Computed values

At the RPBE//rev-vdW-DF2 level, the reaction CH3C(C)C(CH2)CH3* → CH3C(CH2)C(C)CH2* + H* on Ru(10-15) (remark: not checked against measurements) shows a reaction energy for separately adsorbed reactants and products of -0.43 eV.
At the rev-vdW-DF2 level, the reaction Ni(cyclo[CCHCHCHCH])* → Ni* + cyclo[CCHCHCHCH]* on Ni-terminated δ-Ni2Si(100) (axes b < a < c) (remark: this method puts whole depositions too far uphill) shows a reaction energy for separately adsorbed reactants and products of 0.41 eV.
At the RPBE//rev-vdW-DF2 level, PH3* ⟶ PH2* + H* at the Si-terminated (011) facet of RhSi (MnP structure type, lattice constants b < a < c) (remark: not checked against measurements) shows a reaction energy for separately adsorbed reactants and products of -0.24 eV.
According to rev-vdW-DF2//r2SCAN+rVV10, the reaction [C4H9O3P]H* + Hf(NMe2)4 → [C4H9O3P]Hf(NMe2)3* + HNMe2 (Hf(NMe2)4 = tetrakis(dimethylamido)hafnium) at a full inhibitor layer of butylphosphonic acid (bound by BuPO3H2 + OH* → PC4H10O3* + H2O; 3.3 per nm²), less one molecule per cell, on amorphous HfO2 with 6.7 OH per 100 Å² of surface (1.19 nm² supercell) (remark: not checked against measurements; one patch of a glass that a learned potential made) has a reaction energy from the separated reactants to the adsorbed products of -1.68 eV and a ΔE_rxn (separated reactants → separated products) of -0.87 eV.
At the optB88-vdW//rev-vdW-DF2 level, SiHI2(ads) → SiHI(ads) + I(ads) on Si-terminated C54-phase TiSi2(111) (remark: not checked against measurements) shows a reaction energy for separately adsorbed reactants and products of -0.21 eV.
According to r2SCAN+rVV10, the reaction O-H* + Zr(NMe2)4 → O-Zr(NMe2)3* + HNMe2 (Zr(NMe2)4 = tetrakis(dimethylamido)zirconium) on methylated amorphous SiO2 (a model of SiOCH), with 2.8 Si-CH3 and 1.4 OH per nm² (1.45 nm² cell) (remark: not checked against measurements; one patch of a glass that a learned potential made; the slab may have a lower form) has a reaction energy from the separated reactants to the adsorbed products of -2.37 eV, a ΔE_rxn (separated reactants → separated products) of -1.61 eV and a by-product desorption energy of 0.76 eV.
According to rev-vdW-DF2//r2SCAN+rVV10, the reaction C2H5* → H* + C2H4(g) (β-hydride elimination; the group's β H atom goes to a surface Ge atom that is two bonds from its site) at the two atoms of one dimer (Ge-C2H5 and Ge-H) on Si(001) 2×1 surface with the first layer replaced by Ge, without co-adsorbates (2.36 nm² surface cell) (remark: not checked against measurements; a state with two lone dangling bonds may have a lower, spin-polarized form) has a ΔEr to the adsorbed product state, prior to desorption of 1.28 eV.
According to r2SCAN+rVV10//rev-vdW-DF2, the elementary step CH2C(C)O* + O* → CHC(C)O* + OH* on Mo(110) (remark: not checked against measurements) has a reaction energy for separately adsorbed reactants and products of 1.19 eV.
According to rev-vdW-DF2, the conversion of surface-bound CH3C(CH2)CH2 to tmm and atomic hydrogen adsorbates on copper (111) (tmm: trimethylenemethane) (remark: not checked against measurements) has a reaction energy for separately adsorbed reactants and products of 0.38 eV.
According to optB88-vdW//rev-vdW-DF2, the reaction Co(Me-amd)2* → Co(CH3NC(CH2)NCH3)(Me-amd)* + H* on Si-terminated CoSi2(111) (Me-amd: N,N'-dimethylacetamidinate) (remark: this method puts whole depositions too far uphill) has a reaction energy for separately adsorbed reactants and products of -0.22 eV.
According to RPBE//rev-vdW-DF2, the reaction Al(MeCp)I* → Al(MeCp)* + I* on Al/Sc-terminated Al3Sc(111) (remark: this method puts whole depositions too far uphill; an adsorbate has partly split) has a reaction energy for separately adsorbed reactants and products of -0.42 eV.
At the RPBE//rev-vdW-DF2 level, surface decomposition of SiHI* to SiI* + H* on the Si termination of Mo5Si3(110) (remark: not checked against measurements) shows a reaction energy for separately adsorbed reactants and products of -0.29 eV.
At the r2SCAN+rVV10//rev-vdW-DF2 level, NHN* → NH* + N* on Ir(211) (remark: not checked against measurements) shows a reaction energy for separately adsorbed reactants and products of -1.25 eV.
According to RPBE//rev-vdW-DF2, the reaction SiHI2* → SiI2* + H* on Ru/Si-terminated CsCl-type RuSi(110) (remark: not checked against measurements) has a reaction energy for separately adsorbed reactants and products of 0.58 eV.
At the r2SCAN+rVV10//rev-vdW-DF2 level, the reaction Ni(EtCp)2* + H* → Ni(EtCp)* + EtCpH* on Ni/Si-terminated NiSi(111) (EtCpH: 1-ethylcyclopentadiene) (remark: this method puts whole depositions too far uphill) shows a reaction energy for separately adsorbed reactants and products of -2.52 eV.
According to r2SCAN+rVV10, the reaction O-H* + Mo(NMe2)4 → O-Mo(NMe2)3* + HNMe2 (with further changes of bonds; Mo(NMe2)4 = tetrakis(dimethylamido)molybdenum) on amorphous Ta2O5 with 4.7 OH per 100 Å² of surface (1.27 nm² supercell) (remark: not checked against measurements; one patch of a glass that a learned potential made; other bonds change too; the slab has a lower form) has a ΔE_rxn (separated reactants → separated products) of -2.60 eV.